Computed values

formula  space group  system  functional  result
Ga6Ni4La (20-21)  P-6m2  -  r2SCAN meta-GGA  r2SCAN-calculated hydrogen adsorption energy ΔE_H -0.50 eV; ΔE_ads(CO) at the r²SCAN level -1.846 eV; r2SCAN adsorption energy of H relative to that of CO 1.34 eV
Bi2PdSr (101)  P4/nmm  slab: large  r2SCAN meta-GGA  r2SCAN-calculated hydrogen adsorption energy ΔE_H 0.09 eV; ΔE_ads(CO) at the r²SCAN level -0.83 eV; r2SCAN adsorption energy of H relative to that of CO 0.92 eV
TiPtGa  P63/mmc  (0001) surface  r2SCAN meta-GGA  r2SCAN-calculated hydrogen adsorption energy ΔE_H -0.16 eV; r2SCAN-calculated sulfur adsorption energy ΔE_S -2.032 eV; r2SCAN adsorption energy of H relative to that of S 1.87 eV
Pt7Tm (111)  Fm-3m  -  r2SCAN meta-GGA  r2SCAN-calculated hydrogen adsorption energy ΔE_H -0.66 eV; ΔE_ads(CO) at the r²SCAN level -1.942 eV; r2SCAN adsorption energy of H relative to that of CO 1.28 eV
FeWB (210)  Pnma  -  r2SCAN meta-GGA  r2SCAN-calculated hydrogen adsorption energy ΔE_H -0.901 eV
CuSn2As3  Cc  (010) surface  r2SCAN meta-GGA  r2SCAN-calculated hydrogen adsorption energy ΔE_H -0.27 eV; ΔE_ads(CH3) at the r²SCAN level 0.22 eV; r2SCAN adsorption energy of H relative to that of CH3 -0.49 eV
Pd4AlSb  Pnma  (001) surface  r2SCAN meta-GGA  r2SCAN-calculated hydrogen adsorption energy ΔE_H -0.46 eV; r2SCAN-calculated sulfur adsorption energy ΔE_S -1.241 eV; r2SCAN adsorption energy of H relative to that of S 0.78 eV
PtZrLa (101)  Pnma  slab: large  r2SCAN meta-GGA  r2SCAN-calculated hydrogen adsorption energy ΔE_H -1.23 eV; ΔE_ads(CO) at the r²SCAN level -3.012 eV; r2SCAN adsorption energy of H relative to that of CO 1.79 eV
ZnMn2S4  Fd-3m  (100) surface, slab: large  r2SCAN meta-GGA  r2SCAN-calculated hydrogen adsorption energy ΔE_H -0.32 eV; r2SCAN-calculated chlorine adsorption energy ΔE_Cl 0.05 eV; r2SCAN adsorption energy of H relative to that of Cl -0.37 eV
CoFe2B2 (201)  P4/mbm  slab: large  r2SCAN meta-GGA  r2SCAN-calculated hydrogen adsorption energy ΔE_H -0.51 eV; r2SCAN-calculated sulfur adsorption energy ΔE_S -1.81 eV; r2SCAN adsorption energy of H relative to that of S 1.30 eV
InCuNd (11-21)  P-62m  -  r2SCAN meta-GGA  r2SCAN-calculated hydrogen adsorption energy ΔE_H -0.92 eV; ΔE_ads(CH3) at the r²SCAN level 0.02 eV; r2SCAN adsorption energy of H relative to that of CH3 -0.94 eV
Zn2TiGe (111)  P4/mmm  -  r2SCAN meta-GGA  r2SCAN-calculated hydrogen adsorption energy ΔE_H -0.71 eV; r2SCAN-calculated nitrogen adsorption energy ΔE_N -0.98 eV; r2SCAN adsorption energy of H relative to that of N 0.263 eV
BiRhSb (100)  P2_1/c  -  r2SCAN meta-GGA  r2SCAN-calculated hydrogen adsorption energy ΔE_H -0.17 eV; r2SCAN-calculated sulfur adsorption energy ΔE_S -0.21 eV; r2SCAN adsorption energy of H relative to that of S 0.04 eV
FeMn4Ge3 (0001)  P-31m  -  r2SCAN meta-GGA  r2SCAN-calculated hydrogen adsorption energy ΔE_H -0.53 eV; r2SCAN-calculated oxygen adsorption energy ΔE_O -0.48 eV; r2SCAN adsorption energy of H relative to that of O -0.05 eV
Y2Zn3  Cmmm  (041) surface, slab: large  r2SCAN meta-GGA  r2SCAN-calculated hydrogen adsorption energy ΔE_H -0.81 eV
TaTmGe (001)  P4/nmm  -  r2SCAN meta-GGA  r2SCAN-calculated hydrogen adsorption energy ΔE_H -0.63 eV; r2SCAN-calculated sulfur adsorption energy ΔE_S -2.70 eV; r2SCAN adsorption energy of H relative to that of S 2.07 eV